Simulation summary

Compound; Space group; System; Functional; Remark; Result
Ag2SiSe3; P21/c, no. 14; arsenic on the selenium site (As_Se), crystallographic site 4e, x/a = 0.34, y/b = 0.18, z/c = 0.02; r2SCAN with HSE06 band edges; -; "transition level above valence band (0/-1) 0.71 eV; transition level below conduction band (0/-1) 0.97 eV"
RuTaSb; F-43m, no. 216; tantalum monovacancy (V_Ta); r2SCAN with HSE06 band edges; -; "transition level above valence band (-2/-3) 0.89 eV; transition level below conduction band (-2/-3) 0.41 eV"
BaTe4O9; C2/c, no. 15; antimony on the tellurium site (Sb_Te), Wyckoff position 8f (0.2, 0.02, 0.45); r2SCAN with HSE06 band edges; further charges may be stable; "transition level above valence band (+1/-1) 1.48 eV; transition level below conduction band (+1/-1) 2.82 eV"
CsOH (cesium hydroxide); Pnma, no. 62; fluorine on the oxygen site (F_O); r2SCAN with HSE06 band edges; further charges may be stable; "transition level above valence band (+1/-1) 4.09 eV; transition level below conduction band (+1/-1) 1.33 eV"
ZnRb2H4; Pnma, no. 62; copper on the zinc site (Cu_Zn); DD-RSH-CAM; -; "transition level above valence band (+1/0) 3.05 eV; transition level below conduction band (+1/0) 3.83 eV; transition level above valence band (0/-1) 4.32 eV; transition level below conduction band (0/-1) 2.55 eV"
Li2PtI6O18; P3, no. 143; interstitial lithium (Li_i); HSE06; further charges may be stable; "transition level above valence band (+1/0) 2.48 eV; transition level below conduction band (+1/0) 1.06 eV"
Mo4BiCs5O16; C2/c, no. 15; oxygen monovacancy (V_O), Wyckoff position 8f (0.0, 0.08, 0.58); DD-RSH-CAM; further charges may be stable; "transition level above valence band (+2/+1) 3.86 eV; transition level below conduction band (+2/+1) 2.77 eV; transition level above valence band (+1/0) 5.10 eV; transition level below conduction band (+1/0) 1.54 eV"
rutile germanium dioxide; -; complex formed by an oxygen monovacancy and a hydrogen interstitial defect (V_O–H_i); HSE06; "the atom fills the vacancy; at or just beyond a band edge in HSE06"; "transition level above valence band (+1/-1) 4.02 eV; transition level below conduction band (+1/-1) -0.28 eV"